Calculated properties

According to r2SCAN+rVV10, BiIn₂AlSe₆ (bismuth indium aluminum selenide) in C2/c has an inverse volume compressibility of 13.3 GPa.
According to r2SCAN+rVV10, ordered CoSe₀.₅S₀.₅ in P2 has an elastic stiffness C44 of 16.3 GPa, an elastic stiffness C55 of 47.3 GPa, an elastic stiffness C66 of 16.7 GPa, an elastic stiffness C15 of 11.2 GPa, an elastic stiffness C25 of 3.7 GPa and an elastic stiffness C35 of 19.6 GPa.
According to r²SCAN, MoMnP2 in P63/mmc has a V/N of 13.9 Å³ per atom.
According to r²SCAN, Ba₂Au₂Ge (barium gold germanide) in C2/m has a T_vis of a 10 nm film of 41 %, a hyperbolic spectral bandwidth Δ(ħω) of 0.00 eV and an average imaginary part of the interband relative permittivity (800–2500 nm) of 26.
At the r²SCAN level, Sc₂TiAuN (scandium titanium gold nitride) in P4/mmm shows an intraband plasma frequency of 2.85 eV, a √⟨v_F²⟩ of 3.03 ×10⁵ m/s, a bulk resistivity × electron mean free path of 19.9 ×10⁻¹⁶ Ω m², a ħω_p,min of 2.48 eV, a maximum plasma frequency of 3.48 eV and a resistivity × MFP along the best axis of 15.7 ×10⁻¹⁶ Ω m².
According to r²SCAN, BaNi₅Si₂ (barium nickel silicide) in Immm has a mean Bader charge on barium atoms of 1.17 e, a mean Bader charge on nickel atoms of -0.34 e and a mean Bader charge on silicon atoms of 0.27 e.
At the r²SCAN level, NaGe₂O₂(AsO₄) in C2/c shows a hole effective mass at 28 degrees from the direction perpendicular to the ab plane of 2.0 m₀, a hole mass along the b-axis of 5.4 m₀ and an effective mass of holes in a direction inclined at 4° to [10−1] of 14 m₀.
At the r²SCAN level, PrNiB₄ (praseodymium nickel boride) in I4/mmm shows a formation energy from the elements of -0.56 eV/atom.